Fe8CuNi3 in P-3m1 by r2SCAN -> theoretical band gap 0.00 eV
molybdenum(IV) selenide, 2D form by rev-vdW-DF2 -> mean 2D Young's modulus 106.3 N/m
ordered Ge0.75Si0.25 in P6_3mc by Tersoff (force field) -> mean atomic volume 21.9 Å^3/atom
ZrSi5C5Sn in P3 by PET-OMat-S (machine-learned potential) -> min. optical phonon freq. at Γ (imag. as negative) 139.8 1/cm
wurtzite AlN in P63mc, -1% uniaxial strain along [0001] by PET-OMat-S (machine-learned potential) -> min. optical phonon freq. at Γ (imag. as negative) 234.3 1/cm
Ge5Si in I-4m2 by GFN1-xTB (tight binding) -> mean atomic volume 23.9 Å^3/atom
Bi2AuAgK4 in C2/m, (100)-plane biaxial strain: -1% by HSE06@PBE -> theoretical band gap 1.46 eV
CuZnO2 in P21/m by rVV10 -> average DOS within approximately ±0.2 eV of the Fermi level 0.226 states/eV per atom